Computed values

r2SCAN+rVV10 gives P4/nmm ZrSiS(001) grown on Fm-3m TaN(100) a work of separation of 1.17 J/m^2, a closest atomic contact across the interface of 2.68 Å and a contact potential V_c of 1.61 eV.

r2SCAN+rVV10 predicts that F-43m AlP(110) grown on P42/mnm Bi2MgO6(110) has a work of separation of 4.44 J/m^2, a closest atomic contact across the interface of 1.56 Å and an interface dipole barrier of -1.29 eV.

r2SCAN+rVV10 gives R-3m RbNdSe2(0001) on R3m MoS2(0001) a work of separation of 0.306 J/m^2, a closest atomic contact across the interface of 3.45 Å and an interface dipole barrier of -2.82 eV.

r2SCAN+rVV10 predicts that I41md NbAs(101) on Ibam SiSe2(010), fit 2 (remark: this method failed a lab check: work of separation) has a work of separation of 0.686 J/m^2.

r2SCAN+rVV10 gives Im-3m Cs(111) on P63/mmc Zr(0001) a work of separation of 0.874 J/m^2, a closest atomic contact across the interface of 3.61 Å and a contact potential V_c of -2.36 eV.

r2SCAN+rVV10 gives P-3m1 PtTe2(0001) grown on I222 Ag2BaSnS4(010) (remark: this method failed a lab check: work of separation) a work of separation of 0.299 J/m^2.

r2SCAN+rVV10 gives P63/mmc Ru(0001) grown on R-3m RbHoS2(0001) (remark: this method failed a lab check: work of separation) a work of separation of 0.434 J/m^2.

r2SCAN+rVV10 gives P213 ZrOS(100) grown on I4/mmm Sr3Ti2O7(001) a work of separation of 2.08 J/m^2, a closest atomic contact across the interface of 2.02 Å and an interface dipole barrier of 1.46 eV.

r2SCAN+rVV10 gives Fm-3m LiF(100) grown on I4/mmm SnF4(001) a work of separation of 0.204 J/m^2, a closest atomic contact across the interface of 2.21 Å and an interface dipole barrier of 0.217 eV.

r2SCAN+rVV10 gives I41/amd TiO2(101) grown on P-43m Cu3VS4(110), coincidence cell 2 a work of separation of 0.683 J/m^2, a closest atomic contact across the interface of 1.85 Å and an interface dipole barrier of 0.369 eV.

r2SCAN+rVV10 gives Pca21 HfO2(100) grown on Fm-3m KBr(100) a work of separation of 0.361 J/m^2, a closest atomic contact across the interface of 2.66 Å and an interface dipole barrier of 1.51 eV.

r2SCAN+rVV10 gives an Al3Sc(111) coating on Al-terminated Nb2AlC(0001) (211 MAX type) a work of separation of 2.59 J/m^2, a W_adh (upper limit 2 × metal surface energy) of 2.59 J/m^2, a contact angle (CA) of 43.6 degrees and a separation between the metal and substrate slabs of 2.40 Å.

r2SCAN+rVV10 gives Pnma ZrPtGe(001) on F-43m CdTe(100) (remark: this method failed a lab check: work of separation) a work of separation of 1.51 J/m^2.

r2SCAN+rVV10 gives Fm-3m ThN(100) grown on Fm-3m CaO(100), coincidence cell 2 (remark: this method failed a lab check: work of separation) a work of separation of 0.603 J/m^2.

r2SCAN+rVV10 gives I4/mmm WSi2(110) grown on Fm-3m Cu(111), coincidence cell 3 a work of separation of 3.42 J/m^2, a closest atomic contact across the interface of 2.31 Å and a contact potential V_c of -0.636 eV.

r2SCAN+rVV10 predicts that P-62m Pd2Si(10-10) grown on P63/mmc PdTe(10-11) has a work of separation of 1.97 J/m^2, a closest atomic contact across the interface of 2.33 Å and a contact potential V_c of 0.00372 eV.

r2SCAN+rVV10 predicts that Pnma NiGe(001) grown on Im-3m Ta(110) has a work of separation of 3.70 J/m^2, a closest atomic contact across the interface of 2.51 Å and a contact potential V_c of -0.376 eV.

r2SCAN+rVV10 predicts that I4mm BaSrTi2O6(100) [perovskite (110)] on R3c BiFeO3(11-20) has a work of separation of 2.63 J/m^2, a closest atomic contact across the interface of 1.91 Å and an interface dipole barrier of -0.502 eV.

r2SCAN+rVV10 predicts that Fm-3m NaBr(100) grown on Fm-3m CsF(100) has a work of separation of 0.280 J/m^2, a closest atomic contact across the interface of 2.65 Å and an interface dipole barrier of 2.26 eV.

r2SCAN+rVV10 predicts that Pnma SrHfO3(101) grown on Fd-3m Ge(100), coincidence cell 3 has a work of separation of 1.02 J/m^2, a closest atomic contact across the interface of 1.91 Å and an interface dipole barrier of -1.62 eV.

r2SCAN+rVV10 predicts that P43212 SiO2(100) on F-43m InP(111)A, fit 2 has a work of separation of 1.53 J/m^2, a closest atomic contact across the interface of 1.59 Å and an interface dipole barrier of 1.45 eV.

r2SCAN+rVV10 predicts that Fm-3m TiN(100) grown on I4/mmm WSi2(001) has a work of separation of 1.62 J/m^2, a closest atomic contact across the interface of 1.83 Å and a contact potential V_c of -1.80 eV.

r2SCAN+rVV10 gives Fd-3m MgAl2O4(110) grown on F-43m SiGe(110) a work of separation of 1.44 J/m^2, a closest atomic contact across the interface of 1.75 Å and an interface dipole barrier of -1.71 eV.

r2SCAN+rVV10 gives P63/mcm Zr5Al3C(10-10) on Pm-3m ZrRu(110) a work of separation of 4.19 J/m^2, a closest atomic contact across the interface of 2.49 Å and a contact potential V_c of 0.278 eV.

r2SCAN+rVV10 predicts that I4/mmm Pt2Si(112) grown on Pna21 CdP2(100) (remark: this method failed a lab check: work of separation) has a work of separation of 1.46 J/m^2.

r2SCAN+rVV10 gives Pm-3m HfRu(110) grown on I41/amd YVO4(100) (remark: this method failed a lab check: work of separation) a work of separation of 1.70 J/m^2.

r2SCAN+rVV10 gives Pm-3m SrTiO3(110) grown on Cmc21 ZrGeTe4(010) a work of separation of 0.364 J/m^2, a closest atomic contact across the interface of 2.79 Å and an interface dipole barrier of 0.0809 eV.

r2SCAN+rVV10 predicts that I4/mcm Fe2B(001) on I-42m Zr3GeO8(001) (remark: this method failed a lab check: work of separation) has a work of separation of 2.26 J/m^2.

r2SCAN+rVV10 predicts that a Sb(0001) coating on La2SiO5(100) (X1 oxyorthosilicate type) (remark: this method failed a lab check: a work of adhesion's change between two substrates) has a work of separation of 0.400 J/m^2 and a W_adh (upper limit 2 × metal surface energy) of 0.398 J/m^2.

r2SCAN+rVV10 gives Ia-3 Y2O3(110) grown on P-4m2 CdZnTe2(100) [zincblende (110)], coincidence cell 2 a work of separation of 0.522 J/m^2, a closest atomic contact across the interface of 2.20 Å and an interface dipole barrier of -1.37 eV.

r2SCAN+rVV10 predicts that I4/m Ga2Te5(121) grown on F-43m ZnS(110) has a work of separation of 0.439 J/m^2, a closest atomic contact across the interface of 2.34 Å and an interface dipole barrier of -0.140 eV.

r2SCAN+rVV10 predicts that Pm-3m CuAu3(110) grown on P21/c LaTaO4(100) (remark: this method failed a lab check: work of separation) has a work of separation of 1.14 J/m^2.